Simulation summary

Bi2Ni2ZrMg (110) surface (I-42d), t_film = 8.7 Å / HSE06 / computed minimum direct energy gap: 0.326 eV
GaInS2 (C2/m) / rev-vdW-DF2 / K_0: 30 GPa
IrO2 (P42/mnm), Pb_Ir, substitution level 1/8 / r2SCAN / average DOS within approximately ±0.4 eV of the Fermi level: 0.459 states/eV per atom
GaPdCaSr (C2) / PBEsol / average DOS within approximately ±0.4 eV of the Fermi level: 0.632 states/eV per atom
VInCd2As4 (I-4), Mo_V, substitution level 1/4 / PBEsol / substitutional energy: 0.70 eV
α-WO3 (P4/nmm), Re_W, substitution level 1/8 / LAK (remark: doubtful: it includes the strain energy of another functional's geometry) / substitutional energy: 2.92 eV
Hf2Si (I4/mcm), Lu_Hf, substitution level 1/16 / HSE06 / average DOS within approximately ±0.4 eV of the Fermi level: 0.353 states/eV per atom
V2TiHf2N5 (R3m) / PBEsol+DMFT / maximum PM-phase persistent d-shell moment: 1.284 μ_B / maximum instantaneous local moment of a d shell: 2.112 μ_B
Li3K2Br5 (C2/m), F_i^{×}, supercell of 30 atoms / DD-RSH-CAM / computed max. energy gap near E_F: 3.945 eV / computed electronic gap between occupied and empty levels: 3.603 eV / net spin magnetization integrated over the cell: 1 μ_B / largest on-site spin moment: 0.378 μ_B
Co7Mn (P4/mmm), V_Mn^{×}, supercell of 32 atoms / r2SCAN / average DOS within approximately ±0.4 eV of the Fermi level: 0.726 states/eV per atom / spin polarization P close to the Fermi level: -62.08 % / net spin magnetization integrated over the cell: 62.05 μ_B / largest on-site spin moment: 3.623 μ_B
Rh4IrNb5 (101) surface (P4/mmm), t_film = 8.4 Å / HSE06 / work function φ: 4.04 eV
RuVNb4 (P4/mmm) / PET-OMat-S (machine-learned potential) / Hill shear modulus: 40.18 GPa / VRH Young's modulus: 112.7 GPa / single-crystal elastic constant C11: 275.2 GPa / single-crystal elastic constant C12: 158.6 GPa / single-crystal elastic constant C13: 144.9 GPa / single-crystal elastic constant C33: 273.1 GPa